Simulation summary

PBEsol ΔSCF on r2SCAN+rVV10 geometries run on Al2O3 (amorphous, 7.2 surface F per nm²), surface Al atom (bonded to F and 4 O, and to As of the adsorbate; 1.8 Å below the adsorbate-free surface's top heavy atom) beside intact adsorbed AsH3, adsorption density 0.90 nm⁻² (remark: its lab check passed, but had no case like this; one small patch, and a learned potential made the glass; the surface is metastable, as it has a lower form; its calibration, in a metal, may not carry over) finished: binding energy Eb of the aluminum 2p3/2 level with respect to the vacuum level of the surface without adsorbates (calibrated to one measured line) = 81.41 eV